Calculated properties

[Boltzmann equation in r2SCAN+rVV10] Zn₂MgS₃ in Cmc2₁: share of the lattice thermal conductivity that is tunnelling between modes at 300 K by the Boltzmann equation in r2SCAN = 0.94 %, ratio of the best direction's lattice thermal conductivity to the worst's at 300 K by the Boltzmann equation in r2SCAN = 1.17, lattice thermal conductivity in r2SCAN with dispersion forces at 300 K in the worst direction = 14.56 W/(m K), mean width of the phonons, as a share of their frequency, at 300 K by the Boltzmann equation in r2SCAN = 1.35 %, mean lattice thermal conductivity at 300 K by the Boltzmann equation in r2SCAN = 15.70 W/(m K)
[Boltzmann equation in r2SCAN+rVV10] ordered Mg₀.₈Zn₀.₂Se in R3m: share of the lattice thermal conductivity that is tunnelling between modes at 300 K by the Boltzmann equation in r2SCAN = 0.98 %, ratio of the best direction's lattice thermal conductivity to the worst's at 300 K by the Boltzmann equation in r2SCAN = 1.39, lattice thermal conductivity in r2SCAN with dispersion forces at 300 K in the worst direction = 10.8 W/(m K), mean width of the phonons, as a share of their frequency, at 300 K by the Boltzmann equation in r2SCAN = 0.75 %, mean lattice thermal conductivity at 300 K by the Boltzmann equation in r2SCAN = 13.62 W/(m K)
[Boltzmann equation in r2SCAN] CaBiO3 in R3: share of the lattice thermal conductivity that is tunnelling between modes at 300 K by the Boltzmann equation in r2SCAN = 11.74 %, ratio of the best direction's lattice thermal conductivity to the worst's at 300 K by the Boltzmann equation in r2SCAN = 1.15, lattice thermal conductivity in its worst direction at 300 K by the Boltzmann equation in r2SCAN = 3.30 W/(m K), mean width of the phonons, as a share of their frequency, at 300 K by the Boltzmann equation in r2SCAN = 3.54 %, mean lattice thermal conductivity at 300 K by the Boltzmann equation in r2SCAN = 3.64 W/(m K)
[Boltzmann equation in r2SCAN] AlY₃Se₆ in Cmc2₁: share of the lattice thermal conductivity that is tunnelling between modes at 300 K by the Boltzmann equation in r2SCAN = 10.00 %, ratio of the best direction's lattice thermal conductivity to the worst's at 300 K by the Boltzmann equation in r2SCAN = 1.49, lattice thermal conductivity in its worst direction at 300 K by the Boltzmann equation in r2SCAN = 1.65 W/(m K), mean width of the phonons, as a share of their frequency, at 300 K by the Boltzmann equation in r2SCAN = 1.40 %, mean lattice thermal conductivity in r2SCAN at 300 K = 2.1 W/(m K)
[Boltzmann equation in r2SCAN] Zn₃TeO₆ in C2/c: share of the lattice thermal conductivity that is tunnelling between modes at 300 K by the Boltzmann equation in r2SCAN = 29.10 %, mean width of the phonons, as a share of their frequency, in r2SCAN at 300 K = 3.4 %
[Boltzmann equation in r2SCAN] chalcopyrite MgSiAs2 in I-42d: share of the lattice thermal conductivity that is tunnelling between modes at 300 K by the Boltzmann equation in r2SCAN = 0.61 %, ratio of the best direction's lattice thermal conductivity to the worst's at 300 K by the Boltzmann equation in r2SCAN = 1.02, lattice thermal conductivity in its worst direction at 300 K by the Boltzmann equation in r2SCAN = 20.92 W/(m K), mean width of the phonons, as a share of their frequency, in r2SCAN at 300 K = 0.5 %, mean lattice thermal conductivity at 300 K by the Boltzmann equation in r2SCAN = 21.06 W/(m K)
[Boltzmann equation in r2SCAN] monoclinic AgO: share of the lattice thermal conductivity that is tunnelling between modes at 300 K by the Boltzmann equation in r2SCAN = 2.45 %, ratio of the best direction's lattice thermal conductivity to the worst's at 300 K by the Boltzmann equation in r2SCAN = 1.56, lattice thermal conductivity in its worst direction at 300 K by the Boltzmann equation in r2SCAN = 5.31 W/(m K), mean width of the phonons, as a share of their frequency, at 300 K by the Boltzmann equation in r2SCAN = 1.40 %, mean lattice thermal conductivity at 300 K by the Boltzmann equation in r2SCAN = 6.68 W/(m K), mean lattice thermal conductivity in r2SCAN at 300 K in grains of 20 nm = 3.69 W/(m K)
[Boltzmann equation in r2SCAN] BeZnSe₂ in I4̄2d: share of the lattice thermal conductivity that is tunnelling between modes at 300 K by the Boltzmann equation in r2SCAN = 0.98 %, ratio of the best direction's lattice thermal conductivity to the worst's at 300 K by the Boltzmann equation in r2SCAN = 1.02, lattice thermal conductivity in its worst direction at 300 K by the Boltzmann equation in r2SCAN = 17.78 W/(m K), mean width of the phonons, as a share of their frequency, at 300 K by the Boltzmann equation in r2SCAN = 0.55 %, mean lattice thermal conductivity at 300 K by the Boltzmann equation in r2SCAN = 17.90 W/(m K), mean lattice thermal conductivity in r2SCAN at 300 K in grains of 20 nm = 3.52 W/(m K)